{"formula": "LuAgPF", "sg": "R3m", "case": "at 8 GPa", "xc": "r2SCAN+rVV10", "calculated Eg^dir [eV]": 0.980}
{"formula": "CuInO2", "sg": "P4mm", "xc": "PBE+D3(BJ)", "calculated density [g/cm^3]": 7.204, "mean NN distance [angstrom]": 2.076, "unit-cell edge length a [angstrom]": 3.960, "c-axis lattice parameter [angstrom]": 3.092, "mean bond length between the In site and its 4 nearest neighbours [angstrom]": 2.346}
{"formula": "In5P2AsN2", "sg": "Cm", "xc": "r2SCAN meta-GGA", "average volume per atom [Å³/atom]": 22}
{"formula": "LaCuO3", "sg": "Pm-3m", "case": "started as P4/mmm", "xc": "DFT-LDA", "E_f [eV/atom]": -2.3}
{"formula": "CeIr5", "sg": "P6/mmm", "case": "at 20 GPa", "xc": "GGA-PBEsol", "D(E) averaged from about 0.2 eV below to about 0.2 eV above EF [states/eV per atom]": 1.123}
{"formula": "Mg5Zn3O8", "sg": "R3m", "case": "(0001) plane strained biaxially by -0.75%", "xc": "GGA-PBEsol", "unit-cell edge length a [angstrom]": 2.974, "c-axis lattice parameter [angstrom]": 58.79, "calculated density [g/cm^3]": 4.929, "mean NN distance [angstrom]": 2.103, "shortest center-to-vertex distance in the Mg coordination polyhedron [angstrom]": 2.089, "longest Mg–neighbour distance in the first coordination sphere [angstrom]": 2.106}
{"formula": "Ru4GeSi3", "sg": "R3", "xc": "GGA-PBE", "E_f [eV/atom]": -0.5}
{"formula": "TiSiO4", "sg": "P-6m2", "case": "+0.5% strain applied along the [11-20] axis", "xc": "GGA-PBE", "c-axis lattice parameter [angstrom]": 9.130, "calculated density [g/cm^3]": 1.851, "mean NN distance [angstrom]": 1.674, "shortest center-to-vertex distance in the O coordination polyhedron [angstrom]": 1.619, "longest O–neighbour distance in the first coordination sphere [angstrom]": 1.815, "average lateral strain [%]": -0.194}
{"formula": "SnGe2Te3", "sg": "P4/mmm", "case": "at 2 GPa", "xc": "GGA-PBEsol", "average volume per atom [Å³/atom]": 27}
{"formula": "In4GaAl2P7", "sg": "R3m", "xc": "GGA-PBEsol", "unit-cell edge length a [angstrom]": 4.028, "c-axis lattice parameter [angstrom]": 69.19, "calculated density [g/cm^3]": 4.098, "mean NN distance [angstrom]": 2.424, "shortest center-to-vertex distance in the Al coordination polyhedron [angstrom]": 2.355, "longest Al–neighbour distance in the first coordination sphere [angstrom]": 2.429}
{"formula": "In2Ga3Sb5", "sg": "I-4m2", "case": "(001) plane strained biaxially by +0.8%", "xc": "GGA-PBEsol", "remark": "doubtful", "energy difference ΔE with respect to the unstrained lattice [meV per atom]": 0.579}
{"formula": "Sc2In3AlN6", "sg": "Cm", "case": "(001) plane strained biaxially by -2.4%", "xc": "DFT-LDA", "calculated Eg^dir [eV]": 1.430}